According to r2SCAN+rVV10, the etch step (*O)3SiF + ClF3(g) → (*O)2SiF2 + *OClF2 (ClF3 breaking the Si-O back bond) on amorphous SiO2 with 4.1 × 10¹⁴ F atoms/cm² (Si site, starting coordination 1 F (1.56 Å) + 3 O (1.61, 1.62, 1.64 Å), rupture of the 1.64 Å bond, lateral cell area 1.45 nm²) (remark: one patch of a glass that a learned potential made; one site of one small amorphous model; the surface is metastable, as it has a lower form; charges from the smooth valence density) has a Bader charge on the reacting O in the TS of -1.37 e, a Bader charge on the reacting Si in the TS of 3.28 e, a Bader charge on the reacting Cl in the TS of 1.25 e and a Bader charge on the reacting F in the TS of -0.74 e.